DFT results

With PET-OMat-S (machine-learned potential), we obtain for Cd2MgTe6Zn3 in Cm a bulk modulus of 37 GPa.
Calculations on Ta2MnPd9 in I4/mmm with r²SCAN+rVV10 (remark: not the ground state) yield a density of states N(E) averaged over approximately E_F ± 0.4 eV of 0.487 states/eV per atom, a spin polarisation near the Fermi level of 6.81 % and a maximum atom-resolved spin moment of 4.423 μB.
With DFT-LDA, we obtain for NaAuSe in Cmcm (remark: doubtful: it relaxed to a cell whose proportions differ from the given one's by over 8%) an effective mass of electrons of 0.27 m0.
With DFT (PBEsol), we obtain for B2 AgSc in Pm-3m an elastic stiffness coefficient c44 of 48.32 GPa, a Poisson's ratio from the Hill-averaged bulk and shear moduli of 0.350, an isotropic aggregate V_P of 4.506 km/s, a polycrystalline transverse sound velocity of 2.164 km/s and a θ_D from the mean sound velocity of 269.8 K.